DFT results

Compound & Symmetry & System & Theory & Remark & Result \\
\hline
zinc-blende Ge$_{0.5}$Si$_{0.5}$ & F$\bar{4}$3m & iridium dopant on a germanium site, ordered model, charge q = 0, spin moment 1 μ$_B$ per defect, n$_{def}$ = 1×10²⁰ cm⁻³ & PBEsol (partly with r2SCAN force constants) + T-matrix and Boltzmann transport & the same calculation in r2SCAN missed its lab check; leaves out scattering by the defect's spin or reorientation; from a small supercell, whose images affect the defect strongly; the real, disordered material conducts heat much less well & mean defect scattering rate of 0.5 THz phonons 0.16 ns⁻¹; mean defect scattering rate of 1 THz phonons 4.1 ns⁻¹; mean defect scattering rate of 1.5 THz phonons 110 ns⁻¹; mean defect scattering rate of 2 THz phonons 160 ns⁻¹; mean defect scattering rate of 3 THz phonons 74 ns⁻¹; mean defect scattering rate of 4 THz phonons 67 ns⁻¹ \\
wurtzite GaN & P63mc & F on N's site next to In on Ga's site, charge +1, spin 1/2, about Cs symmetry, nucleus: Ga with 4 N at 1.93 to 1.95 Å, 3.26 Å from the atom with the most spin, mean of 2 alike & DD-PBE0 on HSE06 geometries & this charge is never the stable one; the sign means little, as η is near 1 & ⁶⁹Ga quadrupole coupling constant 3.71 MHz \\
the aqueous cleavage of the Si-O bond of Si(OSiH3)(OH)2-OSiH3 (a cluster model of SiO2) by H3PO4 & - & 1 further explicit water, etchant at 1 mol/L, associative path & LC-ωPBE-D3(BJ)/SMD//B3LYP-D4 & this method missed its lab check & overall free-energy barrier ΔG‡ (25 °C, largest climb from the reactants or any earlier minimum) 77.1 kJ mol⁻¹; per-bond log10 TST rate (rate in s⁻¹) for 1 M etchant at T = 25 °C -0.7 \\
amorphous InZnO_x (In/Zn = 1/5) & - & O atom (bonded to 4 Zn; 3.02 Å from the defect) at an O vacancy (charge 0; the missing O was bonded to 4 Zn; nearest metals Zn at 1.6 Å, Zn at 1.7 Å, Zn at 1.8 Å, Zn at 2.5 Å and In at 3.0 Å) & r²SCAN & not checked against measurements; a learned potential made the glass; it may ionize in a larger cell; with the core hole its sign may differ & initial-state O 1s core-level binding energy shift relative to the O average in the defect-free film 0.07 eV; change in the atom's initial-state O 1s binding energy on introducing the defect 0.00 eV \\